Computed values

| Compound | Method | Ground-state spin multiplicity |
|---|---|---|
| gaseous NiCpBr | ωB97M-V//ωB97X-D3(BJ) | 3 |